| Formula | Symmetry | System | Theory | Formation energy with respect to competing phases (PBEsol) [meV atom⁻¹] |
|---|---|---|---|---|
| Ba1 K2 Te2 | P-3m1 | compare: mixture | PBEsol against the same mixture | 47 |
| Ti5B8N | R-3m | compare: mixture | PBEsol against the same mixture relaxed again | 31 |
| Al6 Cu1 Os3 | P4/mmm | compare: mixture | PBEsol against the same mixture relaxed again | 22 |
| Ge2 O6 Si1 | P4₂/mnm | compare: mixture | PBEsol against the same mixture relaxed again | 38 |
| NiTh4N4 | I4/mmm | compare: mixture | PBEsol against the same mixture relaxed again | 11 |
| Hf2W3Tc2Zn | P4/mmm | compare: mixture | PBEsol against the same mixture relaxed again | 74 |
| γ-CuI | F-43m | compare: mixture | PBEsol against the same mixture relaxed again | 28 |
| Bi1 Se1 Y2 | P6₃/mmc | compare: mixture | PBEsol against the same mixture relaxed again | 29 |